Calculated properties

At the r2SCAN level, Sb solute atom at the Σ9 (221) symmetric tilt grain boundary about the [1-10] axis in body-centred cubic Mo (0.89 nm² per solute atom) (remark: only its sign was checked against measurements) shows a Rice-Wang change in the work of separation per solute atom (negative if embrittling) (solute at its most stable site on either fracture surface) of -2.41 eV and a change in the work of separation per area (solute at its most stable site on either fracture surface) of -0.43 J/m². At the HISS level, an O interstitial defect near the Al2O3–GaN(0001) interface (0.0 Å into the GaN from interface 2, the N face, (000-1), of GaN against Al2O3, bonded to 3 Ga at charge +2, bonded to 3 Al at charge -2) (remark: one site in one model; a metastable level in HSE06; not converged with the cell's size; the same calculation in HSE06 missed its lab check) shows a transition level above valence band of GaN (0/-1) of 2.79 eV. According to r²SCAN+rVV10 on rescaled r²SCAN geometries, Cl trapped at a vacancy in Au (Fm-3m) (vacancies in equilibrium, under 1 bar of Cl2, if no compound forms) (remark: not checked against measurements) has a log10 of the solubility in Cl atoms per host atom (100 °C) of -15.7, a log10 of the solubility in Cl atoms per host atom (400 °C) of -10.4 and a log10 of the solubility in Cl atoms per host atom (800 °C) of -7.9. At the r²SCAN+rVV10 level, tetragonal (P42/nmc) HfO2 with Sr on 6.25% of the cation sites and compensating vacancies on 3.12% of the O sites (clamped to the polar phase's (001) plane at 0% biaxial strain, in its own lowest orientation, one quasi-random Hf30Sr2O62 cell) (remark: this method missed its lab check; the tetragonal cell is distorted, and is tetragonal only on average) shows an energy relative to the polar Pca21 film of 1.5 meV per formula unit. According to rev-vdW-DF2//r²SCAN+rVV10, the etch step (*Si)GeF3 + HF(g) + H2O(g) → *SiH + GeF4(g) + H2O(g) (HF breaking the last Ge-Si back bond, with H2O as the proton's relay; once the site has reacted with 2 HF) on (2×1)-reconstructed Si0.5Ge0.5(100) surface with each dimer atom terminated by one hydrogen atom (Ge site with initial Ge-F bond lengths of 1.73, 1.75 and 1.75 Å and Ge-Si of 2.39 Å, cleavage of the 2.39 Å bond, 1.22 nm² surface cell) (remark: r2SCAN+rVV10 missed its lab check on barriers; a lower path may exist; may include the relief of strain in an etched pit; one random arrangement of the alloy) has a reverse barrier (from the adsorbed products) of 1.78 eV. At the r²SCAN-D4/SMD//B3LYP-D4 level, aqueous-phase scission of the tin–oxygen bond in Sn(OH)3-OSn(OH)3 (a molecular model for SnO2) by H3PO4 (6 additional explicit waters, etchant concentration 1 mol/L, via initial coordination of the entering group to the metal) (remark: this method missed its lab check; the change with temperature is unreliable; the metal has fewer neighbors than in many solids, so may react far more easily than its film; the metal may hold too few waters; ωB97M-V's barriers on metals are below measured ones; forms with a further bridge, which can be much lower, were left out) shows a log10 of the Eyring rate per bond in s⁻¹ (80 °C, 1 mol/L of etchant) of 3.8 and a log10 of the Eyring rate per bond in s⁻¹ (160 °C, 1 mol/L of etchant) of 5.6. At the RPBE + harmonic transition-state theory on rescaled r²SCAN geometries and vibrations level, F_i migration in trigonal Ni2Al3 intermetallic (P-3m1, trigonal) (fast-diffusion direction, parallel to the (001) plane) (remark: not checked against measurements; the barrier within one plane is at rougher settings; one saddle of the network is mostly a move of host atoms, with an assumed prefactor; one hop wasn't confirmed by a DFT saddle, so a barrier may be higher; reaching this path from the most stable site may cost more) shows a log10 of the diffusivity in m²/s (100 °C) of -20.1, a log10 of the diffusivity in m²/s (400 °C) of -14.3, a log10 of the diffusivity in m²/s (800 °C) of -11.6, an activation energy of diffusion (Arrhenius slope at 400 °C) of 0.97 eV and a log10 of the diffusion prefactor D0 in m²/s (400 °C) of -7.0. According to PBEsol, Ga diffusion along the coincidence interface of Rh(111) with Ti-terminated TiN(111) (matched at 16:13 surface cells, rotated by 13.9°, TiN strained by -0.4% and -0.4%) (remark: the same calculation in r2SCAN missed its lab check; an idealized interface; metastable, as the host can rebuild around the defect) has an activation energy including any defect formation (along [-101]) of 3.43 eV, an activation energy including any defect formation (along [1-21]) of 3.43 eV, an activation energy in the easiest direction minus the bulk's of -0.28 eV and an activation energy in the easiest direction minus the bulk's, plus the segregation energy of -0.39 eV.